r²SCAN+rVV10//rev-vdW-DF2 gives MoOBr2 adsorbed on the Si-terminated (10-11) surface of hexagonal MoSi2 (remark: the same calculation in rev-vdW-DF2 missed its lab check on binding energies) an adsorption free energy in the harmonic approximation at 200 °C and 10 Pa of -2.95 eV, an adsorption free energy in the harmonic approximation at 300 °C and 10 Pa of -2.64 eV and an adsorption free energy in the harmonic approximation at 400 °C and 10 Pa of -2.34 eV. RPBE on r²SCAN geometries gives Au migration by the vacancy mechanism in WSi2 [I4/mmm] (on Si's site, paired with a vacancy of Si) (remark: the same calculation in r2SCAN missed its lab check; may not be converged with the cell's size) an activation energy of diffusion at a fixed vacancy concentration of 0.78 eV.